Calculated properties

According to r2SCAN, the (110) surface of Ti3Ni2 in P4/mmm (4.2 Å film) has a work function of 4.00 eV.
At the HSE06 level, the P_O defect (next to 2 Ca and 3 Ti) in CaTi2O4 (calcium titanium oxide) in Cmcm (site fraction 1/24) shows a substitution energy of 6.79 eV.
According to r2SCAN, the Fe-Rh-Al compound FeRh3Al2 in P4/mmm has a volume of 13.3 Å³ per atom.
At the r2SCAN level, the V_Pt^× defect in Ba-Pt-Zn compound BaPtZn in P6_3/mmc (36 atoms per supercell) shows a mean outward shift of the defect site's first shell of neighbours of 0.108 Å and a largest shift of a host atom of 0.108 Å.
According to r2SCAN, Mg2La3In4 in C2/m has a calculated band gap of 0.00 eV.
According to PBEsol, the Ge_Si defect in NbNiSi (niobium nickel silicide) in P4/nmm (site fraction 1/8) has a substitution energy of 0.71 eV.
According to HSE06, the P_V^× defect in ZnPVO5 in C2/c (32 atoms per supercell) has a net spin moment of the cell of 6 μB and a largest spin moment on one atom of 1.632 μB.
At the HSE06 level, Zr8NO2 in P-3m1 shows a calculated band gap of 0.00 eV.
According to HSEsol, SrCoZnP (strontium cobalt zinc phosphide) in P4/nmm has a magnetic moment of 0.13 μB per atom.
According to PBEsol, Sb substituting for Se (site 2 of 3) in CdZn5Se3Te3 in Cm (1 in 9) has a calculated widest gap near the Fermi level of 0.711 eV and a calculated gap between filled and empty levels of 0.000 eV.
According to HSE06, CrRu5Al4 in P4/mmm (remark: doubtful: it includes the strain energy of another functional's geometry) has a formation energy of -0.64 eV per atom.
At the r2SCAN+rVV10 level, Ir2Pd2Co3NiSi4 in Fmm2 shows a formation energy of -0.44 eV per atom.
At the HSE06 level, the V_Al^× defect in AlInPSb in P2_1/m (supercell size: 32 atoms, reference: pure elements) (remark: doubtful: it includes the strain energy of another functional's geometry) shows a formation energy of 1.84 eV.
According to MACE-MPA-0 (machine-learned potential), the V_Hf^× defect (3-fold site) in Hf4C3Ge in P6_3/mmc (supercell size: 48 atoms, reference: pure elements) has a formation energy of 4.86 eV.
At the HSE06 level, the (001) facet of ScCrO3 (scandium chromium oxide) in Pnma (film thickness 10.0 Å) (remark: not the ground state) shows a mean distance to the nearest neighbour of 1.960 Å, a distance between the film's outermost nuclei of 9.043 Å and a shortest distance between two atoms of 1.873 Å.
At the r2SCAN level, the (110) surface of CaTiF6 in Fm-3m (11.6 Å film) shows an electron affinity of 4.91 eV.
According to HSE06, Mg2Sc6O (magnesium scandium oxide) in Fm-3m (remark: doubtful: it includes the strain energy of another functional's geometry) has a formation energy of -0.67 eV per atom.
According to r2SCAN, the (110) facet of Co-Pt compound CoPt4 in I4/m (film thickness 4.3 Å) (remark: doubtful: it includes the strain energy of another functional's geometry) has a surface energy of 2.25 J/m².
At the PBEsol+D3 level, the Sn_Ga defect in Al3GaAs2Sb2 in P-4m2 (site fraction 1/4) (remark: doubtful: it includes the strain energy of another functional's geometry) shows a substitution energy of 1.11 eV.
According to HSE06, C substituting for B in YNi3AuB in P-31m (1 in 6) has a substitution energy of 1.15 eV.
At the PBEsol level, the (100) facet of Sc-Fe-Co compound Sc4FeCo3 in I4/mmm (film thickness 8.7 Å) shows a density of states within about 0.2 eV of the Fermi level of 1.161 states/eV per atom and a largest spin moment on one atom of 2.019 μB.
At the r2SCAN level, Sr2RuCuO6 (strontium ruthenium copper oxide) in I4/m (remark: doubtful: it relaxed to a cell whose proportions differ from the given one's by over 8%) shows an elastic constant C13 of 132.6 GPa, an elastic constant C33 of 170.0 GPa, an elastic constant C44 of 58.70 GPa, a largest spin moment on one atom of 1.462 μB, a Poisson's ratio (Hill average) of 0.347 and a longitudinal speed of sound in a polycrystal of 6.055 km/s.
According to PBEsol, the In_Hg defect in HgZnS2 (mercury zinc sulfide) in P-4m2 (site fraction 1/8) (remark: doubtful) has a substitution energy of -0.11 eV.
At the RPA@r2SCAN level, WMoSi2Ge2 in Cmmm shows an energy of mixing from MoSiGe and WSiGe in the Cmmm structure of 1.517 meV/atom.